First-principles data

formula & functional & remark & reaction energy (each species adsorbed separately) [eV] \\
\hline
CHNH₂(ads) → CNH₂(ads) + H(ads) on the Ru(101̄5) surface & RPBE//rev-vdW-DF2 & not checked against measurements & -0.39 \\
COH(ads) → CO(ads) + H(ads) on the Mo(111) surface & r2SCAN+rVV10//rev-vdW-DF2 & not checked against measurements & -1.00 \\